Simulation summary

With r2SCAN, we obtain for δ′-NbN (-1.5% uniaxial strain along [1-100]) a lowest ω_opt(Γ) (< 0 if imaginary) of 175.4 cm⁻¹. With r2SCAN, we obtain for Cu2ZrP2 (space group P-3m1) (on the lattice of Cu2ZrAs2) a lowest ω_opt(Γ) (< 0 if imaginary) of 84.65 cm⁻¹. With PET-OMat-S (machine-learned potential), we obtain for Y2Sc2Se3S (space group Pm) (-1% biaxial strain in the (001) plane) a lowest ω_opt(Γ) (< 0 if imaginary) of 95.75 cm⁻¹. With PBEsol, we obtain for orthorhombic PbHg₃S₂Te₂ (space group Amm2) a lowest ω_opt(Γ) (< 0 if imaginary) of 11.49 cm⁻¹. Calculations on rhombohedral TeSe₂ (space group R-3m) with rev-vdW-DF2 yield a lowest ω_opt(Γ) (< 0 if imaginary) of 89.60 cm⁻¹. With r2SCAN, we obtain for monoclinic AlVO₄ (space group C2/m) a lowest ω_opt(Γ) (< 0 if imaginary) of 138.0 cm⁻¹, an average lattice thermal conductivity at 300 K of 14.21 W m-1 K-1 and a directionally averaged lattice thermal conductivity at 300 K without isotope scattering of 14.22 W m-1 K-1. Calculations on tetragonal Ti₂Ir (space group I4/mcm) (on the lattice of Zr2Ir) with HSE06 yield a lowest ω_opt(Γ) (< 0 if imaginary) of 84.33 cm⁻¹. Calculations on orthorhombic GaNbO₄ (space group P2₁2₁2) with r2SCAN yield a lowest ω_opt(Γ) (< 0 if imaginary) of 92.93 cm⁻¹, an average lattice thermal conductivity at 300 K of 2.447 W m-1 K-1 and a directionally averaged lattice thermal conductivity at 300 K without isotope scattering of 2.449 W m-1 K-1. With PET-MAD-S 1.6 (machine-learned potential), we obtain for trigonal In₆N₃PAs₂ (space group P31m) (at 6 GPa) a lowest ω_opt(Γ) (< 0 if imaginary) of 60.28 cm⁻¹. With PET-MAD-S 1.6 (machine-learned potential), we obtain for tetragonal Ti₆Ga₂C (space group P4/mmm) a lowest ω_opt(Γ) (< 0 if imaginary) of 125.9 cm⁻¹. With r2SCAN+rVV10, we obtain for monoclinic PdSeO₃ (space group P2₁/m) (-2.4% biaxial strain in the (001) plane, other dimensions held) a lowest ω_opt(Γ) (< 0 if imaginary) of 101.8 cm⁻¹. With rev-vdW-DF2, we obtain for cubic CO (space group P2₁3) a lowest ω_opt(Γ) (< 0 if imaginary) of -27.84 cm⁻¹. With r2SCAN, we obtain for Hf2GeTiO8 (space group Cmm2) (on the lattice of Hf2ZrTiO8) (remark: doubtful: two programs disagree under PBEsol) a lowest ω_opt(Γ) (< 0 if imaginary) of -90.15 cm⁻¹. Calculations on tetragonal MoNi₂Ru (space group P4/mmm) with HSE06 yield a lowest ω_opt(Γ) (< 0 if imaginary) of 121.0 cm⁻¹. Calculations on rhombohedral Y₂Ga₂AlN₅ (space group R3m) with r2SCAN yield a lowest ω_opt(Γ) (< 0 if imaginary) of -25.70 cm⁻¹. With PBEsol, we obtain for monoclinic SrAsPN₄ (space group Cc) a lowest ω_opt(Γ) (< 0 if imaginary) of 95.81 cm⁻¹, a mean clamped-ion dielectric constant of 4.908 and a direction-averaged n(0) of 2.215.